tetragonal ScPt7Si2 (scandium platinum silicide) (I4/mmm) was studied in r2SCAN meta-GGA, where its average QTAIM atomic volume of Sc equals 9.2 Å³, its average QTAIM atomic volume of Pt equals 18.8 Å³ and its average QTAIM atomic volume of Si equals 7.4 Å³.

Within r2SCAN meta-GGA, cubic Rb2CaHgF6 (rubidium calcium mercury fluoride) (Fm-3m) is found to have a mean atomic volume of 18.2 Å^3/atom.

Within r2SCAN meta-GGA, rhombohedral Na2LiIrCl6 (sodium lithium iridium chloride) (R3) is found to have a mean atomic volume of 23.7 Å^3/atom.

BaPdAuSb2 (P21/m) was studied in r2SCAN+rVV10, where its colour parameter L* equals 71, its CIE a* equals 1, its CIELAB b* equals 0.00 and its metric chroma C*ab equals 1.

Within r2SCAN meta-GGA, zinc-blende AlAs (F-43m) is found to have an elastic stiffness C11 of 117 GPa, an elastic stiffness C12 of 55.4 GPa and an elastic stiffness C44 of 58.3 GPa. As measured, AlAs (F-43m) has a C11 of 120.5 GPa (cubic, 298 K), a C12 of 57.5 GPa (zincblende) and a C44 of 59.9 GPa (zinc blende, 77 K).

monoclinic Ba3Au3Zn8 intermetallic (C2/m) was studied in r2SCAN meta-GGA, where its E_f equals -0.36 eV atom⁻¹.

Within HSE06 hybrid DFT, triclinic NbS2 (niobium sulfide) (P1) is found to have a calculated VBM–CBM gap of 0.00 eV. When NbS2 (2H, P63/mmc) is measured, the band gap is 0 eV (a metal, no gap).

monoclinic Ca4RhIn intermetallic (C2/c) was studied in r2SCAN meta-GGA, where its Im ε_inter at ħω = 3 eV equals 6.8 and its Im ε_inter at ħω = 5 eV equals 3.8.

Within r2SCAN+rVV10, triclinic C12H16N2OS (P-1) is found to have a modulus of the sulfur nuclear quadrupole coupling e²Qq/h of 33.9 MHz and a highest NQR transition frequency for S of 18.5 MHz.

cubic TiVMoGa intermetallic (F-43m) was studied in r2SCAN meta-GGA, where its average QTAIM atomic volume of Ti equals 10.3 Å³, its average QTAIM atomic volume of V equals 11.8 Å³, its average QTAIM atomic volume of Mo equals 20.2 Å³ and its average QTAIM atomic volume of Ga equals 17.1 Å³.

monoclinic Y2Fe2Ge2C (C2/m) was studied in r2SCAN meta-GGA, where its shortest Fe–C distance equals 1.81 Å, its shortest Fe–Ge distance equals 2.39 Å and its shortest Y–C distance equals 2.59 Å.

Within r2SCAN meta-GGA, Nb2Co2AlBi (I-42d) is found to have a conduction-band effective mass parallel to the ab plane of 0.87 m_0 and an electron mass parallel to the c-axis of 0.66 m_0.

Within r2SCAN meta-GGA, rhombohedral Hf2BSe (R-3m) is found to have a partial DOS of Hf 5d states at EF per eV and Hf atom of 0.45, a partial DOS of B 2p states at EF per eV and B atom of 0.12 and a partial DOS of Se 4p states at EF per eV and Se atom of 0.097.

monoclinic Cs2K2OsO4 (cesium potassium osmium oxide) (C2/m) was studied in r2SCAN meta-GGA, where its distance to the convex hull equals 26 meV per atom, its E_coh per atom equals 3.92 eV atom⁻¹, its ρ equals 5.00 g/cc and its SOC-corrected formation energy equals -1.415 eV atom⁻¹.

Within r2SCAN+rVV10, rhombohedral LiGdPo2 (R-3m) is found to have a splitting between the top valence band and the next same-spin band of 0.00 eV.

Within r2SCAN+rVV10, tetragonal CaSnSe2 (calcium tin selenide) (P4/mmm) is found to have a per-atom electron population of the occupied Sn(5s) states of 1.9, a DOS-weighted average of E − EF over occupied Sn 5s states of -6.52 eV, a per-atom electron population of the occupied Sn(5p) states of 1.8, a per-atom electron population of the occupied Se(4p) states of 5.0 and a DOS-weighted average of E − EF over occupied Se 4p states of -3.59 eV.

Within r2SCAN+U, BaLaMn2O5 (P4/mmm) is found to have an Im ε_inter at ħω = 3 eV of 1.0 and an Im ε_inter at ħω = 5 eV of 1.2.

tetragonal Pd2RhSn intermetallic (I-4m2) was studied in r2SCAN meta-GGA, where its per-atom electron population of the occupied Sn(5p) states equals 2.5 and its DOS-weighted average of E − EF over occupied Sn 5p states equals -4.13 eV.

Within r2SCAN meta-GGA, orthorhombic La3Pt4Sn4 intermetallic (Immm) is found to have a DOS at EF of 0.56 per eV per atom.

rhombohedral RbPaAs2O6 (R-3) was studied in r2SCAN shifted to the HSE06 gap, where its index of refraction at 589 nm for light polarized perpendicular to the c-axis equals 1.95 and its refractive index for 589 nm light polarised parallel to the c-axis equals 1.81.

Within r2SCAN meta-GGA, tetragonal ScHfFeCu intermetallic (P4mm) is found to have an unscreened Drude ħω_p of 4.99 eV, an energy of the lowest plasmon mode of 13.63 eV, a solar absorptance at zero transmittance of 45 %, a T_vis of a 10 nm film of 32 %, a hyperbolic bandwidth of 0.00 eV and an avg. Im ε_inter for λ from 800 to 2500 nm of 22.

trigonal ScZnAlGe2 (scandium zinc aluminum germanide) (P3m1) was studied in r2SCAN meta-GGA, where its G equals 49.5 GPa, its Young's modulus equals 124 GPa, its Poisson's ratio σ equals 0.25, its ρ equals 4.97 g/cc, its bulk modulus B equals 82.3 GPa and its universal anisotropic index equals 0.19.

Within r2SCAN+rVV10 shifted to the HSE06 gap, monoclinic C6H8Cl2N4S2 (P21/c) is found to have a refractive index for 589 nm light polarised at an angle of 49° to the a-axis of 1.68, an index of refraction at 589 nm for light polarized 40° from the c-axis of 2.10 and a refractive index nb at 589 nm of 2.14.

MgNiBr4 (R-3m) was studied in r2SCAN+U+rVV10, where its hole effective mass mh* in the (001) plane equals 1.6 m_0.

monoclinic Th2IrI2 (thorium iridium iodide) (C2/m) was studied in r2SCAN+rVV10, where its average Bader charge of Th equals 1.82 e, its average Bader charge of Ir equals -2.33 e and its average Bader charge of I equals -0.65 e.

Within r2SCAN meta-GGA, tetragonal LaYPd5Ge2 (lanthanum yttrium palladium germanide) (P4/mmm) is found to have a plasma frequency ωp of 3.53 eV, an RMS Fermi velocity of 4.92 ×10⁵ m/s, a ρλ of 20.9 ×10⁻¹⁶ Ω m², a minimum unscreened plasma frequency of 3.42 eV, a plasma frequency along the direction where it is highest of 3.59 eV and a ρλ along the most favorable axis of 19.7 ×10⁻¹⁶ Ω m².

Within r2SCAN meta-GGA, orthorhombic CaAgAu3 intermetallic (Cmcm) is found to have a DOS at EF of 0.27 per eV per atom.

trigonal BaScPuO6 (barium scandium plutonium oxide) (P-31c) was studied in r2SCAN+U, where its net magnetic moment μ equals 0.11 μ_B/atom.

orthorhombic CuInZrSe2S (Cmcm) was studied in r2SCAN meta-GGA, where its E_f equals -1.02 eV atom⁻¹.

Sc2Mn3 (Cmce) was studied in r2SCAN meta-GGA, where its per-atom electron population of the occupied Sc(3d) states equals 1.9, its DOS-weighted average of E − EF over occupied Sc 3d states equals -1.42 eV, its per-atom electron population of the occupied Mn(3d) states equals 5.7 and its DOS-weighted average of E − EF over occupied Mn 3d states equals -2.97 eV.

triclinic KAg2GeF8 (P-1) was studied in r2SCAN meta-GGA, where its per-atom electron population of the occupied Ge(4p) states equals 0.7, its Ge 4p-band center vs. VBM (occupied states) equals -5.96 eV, its per-atom electron population of the occupied F(2p) states equals 5.6 and its F 2p-band center vs. VBM (occupied states) equals -3.68 eV.

orthorhombic HfMnFe intermetallic (Imma) was studied in r2SCAN meta-GGA, where its plasma frequency ωp equals 3.72 eV, its RMS Fermi velocity equals 3.76 ×10⁵ m/s, its ρλ equals 14.2 ×10⁻¹⁶ Ω m², its minimum unscreened plasma frequency equals 3.55 eV, its plasma frequency along the direction where it is highest equals 3.82 eV and its ρλ along the most favorable axis equals 13.3 ×10⁻¹⁶ Ω m².